At the r2SCAN + T-matrix and Boltzmann transport level, palladium on the indium site in bixbyite indium sesquioxide (S6 site of the In sublattice, net charge +1, 1x10^20 defects per cm^3, ignoring scattering by free electrons and holes) (remark: this method missed its lab check on dopants that give free carriers) shows an average phonon-defect scattering rate at 0.5 THz due to the mass difference only of 8.4e-05 ns⁻¹, an average phonon-defect scattering rate at 1 THz due to the mass difference only of 0.0014 ns⁻¹, an average phonon-defect scattering rate at 1.5 THz due to the mass difference only of 0.0075 ns⁻¹, an average phonon-defect scattering rate at 2 THz due to the mass difference only of 0.029 ns⁻¹, an average phonon-defect scattering rate at 3 THz due to the mass difference only of 0.47 ns⁻¹ and an average phonon-defect scattering rate at 4 THz due to the mass difference only of 0.54 ns⁻¹.

According to PBEsol (partly with r2SCAN force constants) + T-matrix and Boltzmann transport, hydrogen on the arsenic site in gallium(III) arsenide (charge state -2, off-site H (interstitial–vacancy-like), free-carrier scattering neglected, defect concentration 1×10²⁰ cm⁻³) (remark: the same calculation in r2SCAN missed its lab check on dopants that give free carriers; from a small supercell, whose images affect the defect strongly; rough, as an atom is too loosely held to be harmonic; rough, as it relaxed to another structure than r2SCAN's; that move may be an artifact of one k-point; rough, as its distortion may be an artifact of one k-point) has an average phonon-defect scattering rate at 0.5 THz due to the mass difference only of 0.015 ns⁻¹, an average phonon-defect scattering rate at 1 THz due to the mass difference only of 0.25 ns⁻¹, an average phonon-defect scattering rate at 1.5 THz due to the mass difference only of 1.5 ns⁻¹, an average phonon-defect scattering rate at 2 THz due to the mass difference only of 7.2 ns⁻¹, an average phonon-defect scattering rate at 3 THz due to the mass difference only of 32 ns⁻¹ and an average phonon-defect scattering rate at 4 THz due to the mass difference only of 10 ns⁻¹.